GGA-PBEsol predicts that TaSbO5 (space group P2/m) has an average volume per atom of 12 A^3/atom.